Computed values

Pt_3/1T-PtSe2 (monolayer), lowest flat-lying form by r2SCAN+rVV10 → minimum Pt–Pt distance within the cluster 2.63 Å, d_min to surface Se 2.35 Å, cluster net charge from Bader analysis -0.26 e, μ_spin(cluster), Hirshfeld 0.0 μB, metal–support adhesion energy of the whole cluster, with the free cluster held in its adsorbed shape (positive if bound) 5.04 eV